Calculated properties

CaAl2Se4 [Fddd] by r2SCAN+U, at the ground state's structure → Ce(III) 5d level depth below EC (est.) 1.42 eV
Ba5As2O2 [Ima2] by DFT-HSE06 → calculated lowest direct bandgap 1.83 eV, calculated energy gap including spin-orbit interaction 1.69 eV
SnTaO₃ [C2, No. 5] by DFT-r2SCAN → ρ 6.91 g cm⁻³, energy relative to competing phases 108 meV per atom, atomization energy per atom 6.31 eV atom⁻¹
Y₄Ga₃Si [Pmm2, No. 25] by DFT-r2SCAN → cell volume per atom 23.3 Å³ per atom